When an As-for-O substitution (site 3 of 4) in CaGa$_{4}$O$_{7}$ (space group C2/c, no. 15) (1 in 14) is calculated with WC, the net spin moment of the cell is 1 μB and the largest spin moment on one atom is 0.284 μB.

We ran MS1 on W substituting for Ti (site 3 of 3) in HfNbTi3C5 (space group R3m) (1 in 12) (remark: doubtful: it includes the strain energy of another functional's geometry) and found that its substitution energy is 1.97 eV.